[harmonic transition-state theory on rev-vdW-DF2] reaction Co(CO)3(NO)* → Co(CO)2(NO)* + CO* on Co/Si-terminated CoSi(100) precovered with 3.4 CO per nm², 1.17 nm² cell (remark: this method missed its lab check on clean surfaces' barriers; no saddle, as the path falls straight to the products; may be too fast, as any rise to the separated fragments isn't counted; further bonds break past the saddle): log10(reaction probability per collision from the gas) at 300 °C, site blocking by the layer ignored = 0.0
[HSE06 ΔSCF on r2SCAN geometries] a-In–Ga–Zn–O with cation ratio In:Ga:Zn = 3:2:1, O atom (neighbours Zn at 1.98 Å (which has 4 O), In at 2.09 Å (5 O), In at 2.15 Å (5 O), In at 2.43 Å (5 O); 2.58 Å from the defect) at interstitial H (charge -1; as H on metal; nearest metals Zn at 1.8 Å, In at 1.8 Å, In at 2.7 Å, Zn at 3.3 Å and Zn at 3.3 Å) (remark: not checked against measurements; a learned potential made the glass; usually not the lowest form at this charge; without the cell's charged background, about 0.2 eV higher per unit of positive charge): O 1s core-level binding energy shift relative to the O average in the defect-free film = -0.19 eV
[ωB97M-V/SMD//B3LYP-D4] Ge–O bond cleavage in Ge(OGeH3)(OH)2-OGeH3 (a cluster model of GeO2) by H2O2 in aqueous solution with the reagent's O–O bond left intact, 3 further explicit waters, etchant at 1 mol/L, associative path (remark: this method missed its lab check): ΔG at 25 °C from the separated reactants to the first transition state (Ge–O bond formation with hydrogen transfer) = 58.1 kJ/mol, free energy of intermediate 1 (adduct) at 25 °C with respect to the separated reactants = 52.4 kJ/mol, ΔG(separated reactants → TS2) at 25 °C (H transfer) = 57.4 kJ/mol, Gibbs free energy of TS3 (Ge-O bond cleavage) relative to the separated reactants at 25 °C = 46.3 kJ/mol
[harmonic transition-state theory on r2SCAN+rVV10//rev-vdW-DF2] reaction Ru(EtCp)2* → Ru(EtCp)* + (EtCp)* on Al-terminated RuAl(100) precovered with 13.6 H per nm², 1.61 nm² cell (remark: the same calculation in rev-vdW-DF2 missed its lab check on clean surfaces' barriers; any barrier to entering the layer is left out; DFT didn't follow the whole path; may be too fast, as any rise to the separated fragments isn't counted): log10(reaction probability per collision from the gas) at 300 °C, site blocking by the layer ignored = -3.0
[PBEsol on HSE06 geometries] gallium nitride (GaN), Ca_Ga-Si_Ga associate, charge +1, spin 1/2, about C1 symmetry, nucleus: Si with 4 N at 1.73 to 1.80 Å, part of the defect, 5.36 Å from the atom with the most spin (remark: the isotropic part lacks core polarization): ²⁹Si isotropic hyperfine coupling constant = 0.57 MHz, silicon-29 dipolar hyperfine coupling constant (A∥ − A_iso)/2 = -0.07 MHz
[LAK with a full core hole on r2SCAN geometries] amorphous indium-gallium oxide (1:2 In:Ga), O atom (of a hydroxyl; neighbours In at 2.22 Å (which has 6 O), In at 2.24 Å (7 O), In at 2.35 Å (6 O); H at 0.984 Å; 0.98 Å from the defect) at interstitial H (charge +1; as a hydroxyl; nearest metals Ga at 2.4 Å, In at 2.6 Å, In at 2.7 Å, In at 2.9 Å and Ga at 3.1 Å) (remark: such values missed their lab check; a learned potential made the glass): E_onset(with defect) − E_onset(without defect) for the same atom's O K-edge absorption = 1.80 eV, O K-edge XAS spectral centroid relative to that of the same atom in the absence of the defect = 0.93 eV
[r2SCAN+rVV10] (Sc, F) co-substituted perovskite BaZrO3 (1 Sc on Zr sites and 1 F on O sites per 8 formula units), lowest arrangement found, stress-free, space group Pm, pseudocubic axes a ≤ b ≤ c (remark: not checked against measurements; its symmetry isn't settled): lattice parameter along the a axis = 4.184 Å, b-axis length = 4.188 Å, c = 4.199 Å, volume per formula unit = 73.58 Å^3, average bond angle at anions shared by neighboring octahedra = 175.6 deg
[DD-r2SCAN] monoclinic zirconia, C_O center, on the O site with 3 Zr neighbours at a mean 2.09 Å, net spin 1 μB at charge +5 and 0 μB at charge +4, in a metastable form at charge +4 (remark: it has rearranged away from the named sites; one charge is never the lowest (negative U); such values missed their lab check): vertical emission energy for radiative electron capture at charge state +5 = 1.19 eV, vertical defect-to-conduction-band transition energy, initial charge +4 = 4.74 eV
[HSE06 hybrid DFT] α-quartz GeO2 (P3121), vacancy of Ge next to a vacancy of O, charge +1, spin 1/2, about C1 symmetry, nucleus: O with 1 Ge at 1.77 Å, with the most spin: site-projected net spin of p character (PAW sphere) = 0.749 electrons
[HSE06 on r2SCAN geometries] a-In–Ga–Zn–O with cation ratio In:Ga:Zn = 4:1:1, O atom (bonded to 2 In and 1 Zn at 1.88 to 2.10 Å), defect-free, quenched sample 5 (remark: such values missed their lab check; a learned potential made the glass): ¹⁷O C_Q = 6.39 MHz
[r2SCAN+rVV10] dimethylamine on bare IrO2 (110), coverage 0.83 per nm², intact (remark: the thin slab distorts): E_def,surf = 0.14 eV, molecular deformation energy on adsorption = 0.07 eV, interaction energy (E_int) of the distorted fragments, adsorbate and surface = -3.36 eV, dispersion component of the adsorption energy from the nonlocal correlation functional = -0.41 eV
[RPBE//rev-vdW-DF2] atomic Cl on mixed-terminated (Al/Ni) NiAl(110) pre-dosed with 7.5 Cl per nm², 0.94 nm² cell (remark: the same calculation in rev-vdW-DF2 missed its lab check on clean surfaces): ΔE_ads (negative for stable adsorption) = -2.95 eV, shift in adsorption energy vs. the clean surface (positive if weaker) = -0.17 eV
[optB88-vdW//rev-vdW-DF2] SiH2I2 adsorbed on Si-terminated IrSi(011) (axes b < a < c) precovered with 4.4 PF3 per nm², 1.57 nm² cell (remark: the same calculation in rev-vdW-DF2 missed its lab check on clean surfaces; an adsorbed state may be short-lived; it may split as it lands; it binds differently on the clean surface): shift in adsorption energy vs. the clean surface (positive if weaker) = 0.26 eV
[LAK on r2SCAN geometries] amorphous indium-zinc oxide (5:1 In:Zn), O atom (bonded to 2 In and 1 Zn; 3.77 Å from the defect) at interstitial H (charge +1; as a hydroxyl; nearest metals Zn at 2.3 Å, In at 2.4 Å, In at 2.4 Å, In at 2.6 Å and In at 3.7 Å) (remark: such values missed their lab check; a learned potential made the glass; the sign means little, as η is near 1): ¹⁷O C_Q = -3.58 MHz
[rev-vdW-DF2] WSSe/WSSe bilayer (AbA BcB, bottom layer Se-W-S, top layer S-W-Se, both read upward), at +2% biaxial strain, sites lettered from the bottom, anions in capitals (remark: not checked against measurements): change in electrostatic potential from the bottom vacuum to the top vacuum = -78.5 mV, interlayer shear phonon frequency with the layers treated as rigid = 16.9 cm^-1, interlayer breathing mode of rigid layers = 28.5 cm^-1, energy splitting of the two highest occupied bands at K = 84 meV, average electrostatic potential at the top-layer atoms relative to the bottom-layer atoms = -78.3 mV
[HSE06 hybrid DFT] interstitial C near the interface of SiO2 on 4H-SiC(1-100), 6.2 Å into the 4H-SiC from interface 2, bonded to 1 C + 2 Si at charge +2, bonded to 4 Si at charge -2 (remark: one site in one model; this method missed its lab check): vertical (+1 → 0) level relative to the valence band maximum of 4H-SiC = 2.03 eV, ionic relaxation energy in charge state 0 after a vertical transition from charge state +1 = 0.51 eV, vertical (0 → +1) level relative to the valence band maximum of 4H-SiC = 1.02 eV, ionic relaxation energy in charge state +1 after a vertical transition from charge state 0 = 0.50 eV, configuration coordinate displacement ΔQ for the +1/0 transition = 1.4 amu^½ Å
[DFT (PBEsol)] antipolar orthorhombic (Pbca) Hf0.75Zr0.25O2 doped with 6.25 cat.% Ba, charge-compensated by oxygen vacancies on 3.12% of the O sites, stress-free, one quasi-random Hf23Zr7Ba2O62 cell (remark: not checked against measurements): min(apc, bpc, cpc) = 4.998 Å, intermediate axis length of the pseudocubic unit cell = 5.113 Å, maximum pseudocubic lattice parameter = 5.271 Å
[HSE06 + transition-state theory with a kT/h prefactor] Al2O3/Al0.25Ga0.75N(0001) interface with a nearby oxygen vacancy, 1.1 Å into the amorphous Al2O3 from interface 1, the Ga face, (0001), of Al0.25Ga0.75N against Al2O3, total charge 0, reaction: the O vacancy + H2 → 2 H on its cations (remark: one path at one site in one model; not checked against measurements): log10 kf (kf in s⁻¹, ZPE-corrected) at 125 °C = 10.4, log10 kf (kf in s⁻¹, ZPE-corrected) at 400 °C = 11.6, log10 kr (s⁻¹, ZPE-corrected, T = 125 °C) = -14.3, log10 kr (s⁻¹, ZPE-corrected, T = 400 °C) = -2.9
[r2SCAN+rVV10//rev-vdW-DF2] surface reaction SiH3Cl_ad → SiH2Cl_ad + H_ad on Si-terminated NbSi2(10-12) in the presence of 5.2 coadsorbed I per nm², 1.53 nm² cell (remark: not checked against measurements): surface reaction energy ΔE, each adsorbate in its own cell = -0.47 eV
[PW6B95-D3(BJ)//ωB97X-D3(BJ)] reactant complex of the gas-phase abstraction Ir(acac)(cod) + CH3 → Ir(CH3C(O)CHC(CH2)O)(cod) + CH4, doublet; acac: acetylacetonate, cod: 1,5-cyclooctadiene (remark: not checked against measurements): enthalpy relative to the separated reactants at 298 K = -68.6 kJ/mol
[LAK on r2SCAN geometries] a-In–Ga–Zn–O with cation ratio In:Ga:Zn = 2:1:2, nearest metal to an H on metal at interstitial H (charge -1) (remark: such values missed their lab check; a learned potential made the glass; some sites include a lasting rearrangement of the glass; most sites probably have a lower form): ⁷¹Ga QCC magnitude (C_Q), avg. of 5 sites where the metal is Ga = 16.1 MHz, absolute ⁷¹Ga C_Q (lowest of 5 sites where that metal is Ga) = 9.7 MHz, highest gallium-71 quadrupolar coupling magnitude C_Q across 5 sites where the atom is gallium = 23.0 MHz, standard deviation (1σ) of the magnitude of the ⁷¹Ga quadrupolar coupling constant C_Q over 5 sites where that atom is Ga = 6.1 MHz
[HSE06 on r2SCAN geometries] a-In–Ga–Zn–O with cation ratio In:Ga:Zn = 2:1:3, In atom (bonded to 5 O at 2.06 to 2.30 Å), defect-free, quenched sample 4 (remark: such values missed their lab check, which had only other elements; a learned potential made the glass): quadrupole coupling constant C_Q of ¹¹⁵In = -277 MHz
[HSE06 on r2SCAN geometries] a-In–Ga–Zn–O with cation ratio In:Ga:Zn = 5:1:3, O atom (bonded to 2 In and 2 Zn at 2.02 to 2.26 Å), defect-free, quenched sample 6 (remark: such values missed their lab check; a learned potential made the glass): ¹⁷O C_Q = 4.38 MHz
[rev-vdW-DF2] amorphous Si3N4 with 4.3 NH2/nm² and 4.3 NH/nm², band of the symmetric N-H stretch of NH2 bonded to Si (2 modes per cell) at the reacting site before the step N-H* + HfCl4 → N-HfCl3* + HCl, 1.2 nm² cell (remark: not checked against measurements; one small patch, and a learned potential made the glass): absolute IR intensity A per cell (E-field perpendicular to the surface) = 4.0 km/mol
[optB88-vdW//rev-vdW-DF2] reaction Cu(CH3CH(CH2)CH3)* → Cu(CH3C(CH2)CH3)* + H* on Al/Cu-terminated θ-CuAl2(101) (remark: this method puts whole depositions too far uphill; a bond is so stretched that an adsorbate may be little more than its pieces): surface reaction energy ΔE, each adsorbate in its own cell = 0.13 eV
[r2SCAN+rVV10] α-cristobalite SiO2(101) slab with 4.9 single Si–OH groups per square nanometer of surface, reaction Sn-O-H* + AlMe3 → Sn-O-AlMe2* + CH4 (next cycle's ligand exchange; following O-H* + SnCl4 → O-SnCl3* + HCl and then O-SnCl3* + H2O → O-SnCl2(OH)* + HCl and then O-SnCl2(OH)* + H2O → O-SnCl(OH)2* + HCl and then O-SnCl(OH)2* + H2O → O-Sn(OH)3* + HCl; the grafted Sn is bonded to one O and one OH of the surface), 1.63 nm² cell (remark: the starting surface has a lower form): saddle-point distance R(H···C) of the bond formed in the reaction = 1.38 Å, saddle-point distance R(Al···O) of the bond formed in the reaction = 3.07 Å, TS bond length of the scissile O-H bond = 1.26 Å, TS bond length of the scissile Al-C bond = 2.12 Å, lower bound on the imaginary frequency of the transition state = 1016 cm^-1
[LAK on r2SCAN geometries] amorphous indium-gallium oxide (1:5 In:Ga), O atom (bonded to 1 In and 2 Ga; 3.34 Å from the defect) at interstitial H (charge -1; as a hydroxyl; nearest metals Ga at 2.6 Å, Ga at 2.6 Å, Ga at 2.8 Å, Ga at 2.8 Å and In at 3.0 Å) (remark: such values missed their lab check; a learned potential made the glass; the structure isn't a minimum in HSE06; metals trap two of the electrons, and in HSE06 such forms are almost never as stable as charge +1; includes a lasting rearrangement of the glass): ¹⁷O C_Q = 4.49 MHz
[PBEsol on HSE06 geometries] monoclinic hafnium oxide (#14), C_O-Lu_Hf associate, charge 0, spin 1/2, on the O site with 3 Hf at a mean 2.08 Å, about C1 symmetry, nucleus: O with 3 Hf at 2.05 to 2.09 Å, 2.76 Å from the atom with the most spin: ¹⁷O A_iso = -10.6 MHz, anisotropic ¹⁷O hyperfine coupling constant b (A∥ = a + 2b) = -5.00 MHz, ¹⁷O quadrupole coupling constant = -0.69 MHz, integrated spin magnetization in the atom's Voronoi volume = 0.034 electrons
[RPBE-D3(0) on r2SCAN+rVV10 geometries] single Se atom on free-standing h-BN (monolayer), four-atom vacancy of one N and its three neighbours, 6 rim atoms → O, where it lands: total magnetization = 2 μB
[RPBE//rev-vdW-DF2] reaction C2H2* → 2 CH* on Sc/Si-terminated ScSi(010) (axes c < a < b) (remark: not checked against measurements): surface reaction energy ΔE, each adsorbate in its own cell = 0.19 eV
[one-shot HSE06 on r2SCAN+rVV10 orbitals and geometries] free-standing (10-10) La2O3 slab (hexagonal, P-3m1) comprising 4 cation layers, indexed on a 3.9 × 3.9 × 6.1 Å cell, 2×1 cell, with 2 H2O taken up on each face per 48 Å² cell (remark: not checked against measurements; sensitive to the arrangement of H; the k-mesh can miss a band edge): ionisation energy I measured to the upper of the slab's two vacuum levels = 6.30 eV, ionisation energy on the lower-vacuum-level side = 6.07 eV, electron affinity (EA) at the higher-vacuum-level face = 0.95 eV, E_vac − E_CBM on the side where the vacuum level is lower = 0.73 eV, calculated VBM–CBM gap (counting any surface states) = 5.35 eV
[HISS] silicon (Si), Ge_Si-In_Si associate, net spin 1 μB at charge 0 and 0 μB at charge -1: configuration coordinate displacement ΔQ for the 0/-1 transition = 1.48 amu^½ Å, largest atomic displacement between the 0 and -1 charge states = 0.09 Å